DFT results

Task: estimate the r2SCAN molecular dynamics result for one impact of a neutral 25 eV Br atom on monoclinic HfO2(-111) after fluorination to a coverage of 18.3 F/nm² (incidence: normal, impact parameters: 1.14 Å (F, 1.0 Å above origin) and 1.30 Å (Hf, 0.5 Å below origin), slab temperature: 0 K, depth origin: topmost host atom, positive downward) (remark: one trajectory, not a mean).
Answer: kinetic energy of the projectile (at 1.2 fs) 25.05 eV, kinetic energy of the projectile (at 9.3 fs) 25.06 eV, kinetic energy of the projectile (at 17.4 fs) 24.73 eV, kinetic energy of the projectile (at 25.6 fs) 22.22 eV, kinetic energy of the projectile (at 34.7 fs) 17.43 eV and kinetic energy of the projectile (at 45.1 fs) 11.82 eV

Task: estimate the r2SCAN+rVV10 result for the band of the O-H stretch of weakly hydrogen-bonded OH bonded to Si (one mode per cell) at the reacting site before the step O-SiMe3* + ZnEt2 → O-ZnEt* + SiMe3Et (earlier: SiMe3(NMe2) binds at O-H and loses NMe2 as HNMe2) on α-cristobalite SiO2(101) with a single-silanol density of 4.9 nm⁻² (cell covering 1.6 square nanometres).
Answer: mean length of the stretching bonds 0.964 Å, Cartesian force constant between the bond's two atoms (along the bond) 48.9 eV/Å² and hydrogen-bond length from H to O 2.42 Å